First-principles data

Task: estimate the PBEsol result for Zn2Ga2Sn2Sb5P [#5].
Answer: formation energy per atom 0.0 eV/atom

Task: estimate the PET-MAD-S 1.6 (machine-learned potential) result for Pb5SnS5Se [#156].
Answer: Hill shear modulus 26.63 GPa, E_VRH 68.70 GPa, stiffness matrix element C11 88.42 GPa, stiffness matrix element C12 31.61 GPa, stiffness matrix element C13 43.76 GPa and stiffness matrix element C33 75.59 GPa

Q: What does PET-OMat-S (machine-learned potential) give for Mn5Al [#123]?
A: The formation energy per atom is -0.1 eV/atom.

Q: What does HSE06 give for CdIn2GeAs4 [I-42m]?
A: The calculated E_gap is 0.5 eV.

Q: What does optPBE-vdW give for Pd5In [#187]?
A: The volume per atom is 17 Å³ per atom.

Task: estimate the evGW@r²SCAN result for B3NP2 [Imm2] (+3.6% uniaxial strain along [001]).
Answer: calculated minimum direct band gap 2.245 eV

Task: estimate the PBEsol result for MgCdZn2Se4 [#160].
Answer: stiffness matrix element C13 37.68 GPa, stiffness matrix element C33 98.61 GPa, stiffness matrix element C44 16.56 GPa, Poisson's ratio from the Hill-averaged bulk and shear moduli 0.342, isotropic aggregate V_P 4.088 km/s and transverse acoustic velocity v_T in polycrystalline form 2.005 km/s

Q: What does BEEF-vdW give for HfNb2Ru3 [#123]?
A: The formation energy per atom is -0.4 eV/atom.

Task: estimate the r2SCAN result for Y4Se3O4 [#38].
Answer: formation energy per atom -3.1 eV/atom

Q: What does HSE12 give for Sr2CrNbO6 [#12] (remark: not the ground state)?
A: The maximum site-projected spin moment is 2.573 μB.

Q: What does r²SCAN+rVV10 give for SnPtS2Se2 [#12] (remark: without LO-TO splitting)?
A: The top zone-centre optical mode is 326 1/cm.

Q: What does r2SCAN give for VRh2Cu [#40]?
A: The dimensionless electron–phonon coupling λ_el-ph is 0.292 and the electronic MFP λ_e (T = 300 K) is 5.567 nm.

Experiment gives Li3N (P6/mmm) a formation enthalpy of -164.6 kJ/mol, or -0.4265 eV/atom (298 K).
Q: What does r2SCAN give for Li3N (trilithium nitride) [#221]?
A: The formation energy per atom is -0.4 eV/atom.

Task: estimate the PBEsol+DMFT result for MnAu5 [#65] (on the lattice of MnPd5).
Answer: largest local d moment surviving at long times in the paramagnet 3.715 μB and maximum short-time (τ = 0) d-shell moment 3.813 μB

Task: estimate the r2SCAN result for TlPN2 [Fd-3m].
Answer: formation energy per atom -0.2 eV/atom

Task: estimate the r2SCAN result for Cd2HgZn2S5 [#160] (remark: without LO-TO splitting).
Answer: top zone-centre optical mode 333 1/cm

Q: What does TM give for Ta2Nb3 [#69]?
A: The formation energy per atom is 0.0 eV/atom.

Q: What does r²SCAN+D3(BJ)-ATM give for In3Al2Sb2As3 [#160] (-2% uniaxial strain along [1-100])?
A: The strain-induced change in total energy is 2.738 meV atom⁻¹ and the uniaxial stress σ (positive in tension) is -1.538 GPa.

Task: estimate the LDA result for Cu3Au-type HfPt3 (remark: without LO-TO splitting).
Answer: top zone-centre optical mode 173 1/cm

Task: estimate the r²SCAN+rVV10 result for ScIn4N5 [I-4m2].
Answer: calculated E_gap 0.5 eV

Q: What does HSE06 give for SnWO5 [Amm2]?
A: The calculated E_gap is 1.3 eV.

Q: What does r2SCAN give for Ga4PSb3 [#8] (remark: without LO-TO splitting)?
A: The top zone-centre optical mode is 319 1/cm.

Q: What does HSE06+D3(BJ) give for Sb2SnSe5 [#1] (-2.4% biaxial strain in the (001) plane)?
A: The calculated E_gap is 2.0 eV.

Task: estimate the HSE06 result for V2TiO5 [#63] (on the lattice of Al2TiO5).
Answer: magnetization M 0.5 μB per atom